{"compound": "hydroxylated α-cristobalite SiO2(101) (single silanols, 4.9 OH/nm²)", "system": "band of the O-H stretch of weakly hydrogen-bonded OH bonded to Hf and Si (one mode per cell) at the reacting site after the step O-HfCl3* + N2H4 → O-HfCl2(NHNH2)* + HCl (earlier: HfCl4 binds at O-H and loses Cl as HCl), 1.6 nm² cell", "method": "rev-vdW-DF2", "remark": "such values missed their lab check in r2SCAN+rVV10; the product may have lower forms", "harmonic vibrational frequency [cm-1]": 3492}